{"formula": "BaLaAu2 intermetallic", "sg": "P4/mmm", "xc": "r²SCAN", "plasma frequency [eV]": 4.45, "root mean square (RMS) electron velocity on the Fermi surface [×10⁵ m/s]": 4.85, "ρ_0λ product [×10⁻¹⁶ Ω m²]": 12.9, "minimum plasma energy ħω_p [eV]": 4.23, "maximum Drude plasma frequency [eV]": 4.56, "ρλ product along the best axis [×10⁻¹⁶ Ω m²]": 12.4}
{"formula": "Ca3Pd4Sn7", "sg": "C2/m", "xc": "r²SCAN", "plasma frequency [eV]": 3.87, "root mean square (RMS) electron velocity on the Fermi surface [×10⁵ m/s]": 5.62, "ρ_0λ product [×10⁻¹⁶ Ω m²]": 19.6, "minimum plasma energy ħω_p [eV]": 3.33, "maximum Drude plasma frequency [eV]": 4.48, "ρλ product along the best axis [×10⁻¹⁶ Ω m²]": 14.8}
{"formula": "MgMnAs (magnesium manganese arsenide)", "sg": "P4/nmm", "xc": "r²SCAN", "plasma frequency [eV]": 1.55, "root mean square (RMS) electron velocity on the Fermi surface [×10⁵ m/s]": 1.81, "ρ_0λ product [×10⁻¹⁶ Ω m²]": 42.9, "minimum plasma energy ħω_p [eV]": 1.53, "maximum Drude plasma frequency [eV]": 1.57, "ρλ product along the best axis [×10⁻¹⁶ Ω m²]": 40.8}
{"formula": "Ca6Au5Sn intermetallic", "sg": "Immm", "xc": "r²SCAN", "plasma frequency [eV]": 4.59, "root mean square (RMS) electron velocity on the Fermi surface [×10⁵ m/s]": 6.43, "ρ_0λ product [×10⁻¹⁶ Ω m²]": 16.1, "minimum plasma energy ħω_p [eV]": 4.34, "maximum Drude plasma frequency [eV]": 4.73, "ρλ product along the best axis [×10⁻¹⁶ Ω m²]": 15.1}
{"formula": "Ca2Au4Ga3Ge (calcium gold gallium germanide)", "sg": "P-4m2", "xc": "r²SCAN", "plasma frequency [eV]": 5.08, "root mean square (RMS) electron velocity on the Fermi surface [×10⁵ m/s]": 7.47, "ρ_0λ product [×10⁻¹⁶ Ω m²]": 15.0, "minimum plasma energy ħω_p [eV]": 2.32, "maximum Drude plasma frequency [eV]": 6.00, "ρλ product along the best axis [×10⁻¹⁶ Ω m²]": 10.9}
{"formula": "ordered Mg1.5Zn0.5Pd3", "sg": "P21/m", "xc": "r²SCAN", "plasma frequency [eV]": 4.51, "root mean square (RMS) electron velocity on the Fermi surface [×10⁵ m/s]": 6.26, "ρ_0λ product [×10⁻¹⁶ Ω m²]": 16.0, "minimum plasma energy ħω_p [eV]": 3.84, "maximum Drude plasma frequency [eV]": 4.89, "ρλ product along the best axis [×10⁻¹⁶ Ω m²]": 13.4}
{"formula": "La3Pt3Zn intermetallic", "sg": "Cmcm", "xc": "r²SCAN", "plasma frequency [eV]": 3.00, "root mean square (RMS) electron velocity on the Fermi surface [×10⁵ m/s]": 3.43, "ρ_0λ product [×10⁻¹⁶ Ω m²]": 20.8, "minimum plasma energy ħω_p [eV]": 2.36, "maximum Drude plasma frequency [eV]": 3.87, "ρλ product along the best axis [×10⁻¹⁶ Ω m²]": 13.2}
{"formula": "Ni2GeP", "sg": "Pbcm", "xc": "r²SCAN", "plasma frequency [eV]": 5.45, "root mean square (RMS) electron velocity on the Fermi surface [×10⁵ m/s]": 5.75, "ρ_0λ product [×10⁻¹⁶ Ω m²]": 10.5, "minimum plasma energy ħω_p [eV]": 5.03, "maximum Drude plasma frequency [eV]": 5.90, "ρλ product along the best axis [×10⁻¹⁶ Ω m²]": 9.52}
{"formula": "NbIrSi", "sg": "Pnma", "xc": "r²SCAN", "plasma frequency [eV]": 1.85, "root mean square (RMS) electron velocity on the Fermi surface [×10⁵ m/s]": 3.22, "ρ_0λ product [×10⁻¹⁶ Ω m²]": 47.7, "minimum plasma energy ħω_p [eV]": 1.62, "maximum Drude plasma frequency [eV]": 2.10, "ρλ product along the best axis [×10⁻¹⁶ Ω m²]": 37.7}
{"formula": "AcCuSb2 (actinium copper antimonide)", "sg": "P4/nmm", "xc": "r2SCAN+rVV10", "plasma frequency [eV]": 4.86, "root mean square (RMS) electron velocity on the Fermi surface [×10⁵ m/s]": 8.51, "ρ_0λ product [×10⁻¹⁶ Ω m²]": 23.3, "minimum plasma energy ħω_p [eV]": 1.00, "maximum Drude plasma frequency [eV]": 5.91, "ρλ product along the best axis [×10⁻¹⁶ Ω m²]": 16.2}
{"formula": "PbSe (lead selenide)", "sg": "Pm-3m", "xc": "r2SCAN+rVV10", "plasma frequency [eV]": 2.86, "root mean square (RMS) electron velocity on the Fermi surface [×10⁵ m/s]": 5.02, "ρ_0λ product [×10⁻¹⁶ Ω m²]": 33.4}
{"formula": "CuInSeS", "sg": "R3m", "xc": "r²SCAN", "plasma frequency [eV]": 1.16, "root mean square (RMS) electron velocity on the Fermi surface [×10⁵ m/s]": 2.63, "ρ_0λ product [×10⁻¹⁶ Ω m²]": 107, "minimum plasma energy ħω_p [eV]": 0.92, "maximum Drude plasma frequency [eV]": 1.26, "ρλ product along the best axis [×10⁻¹⁶ Ω m²]": 89.0}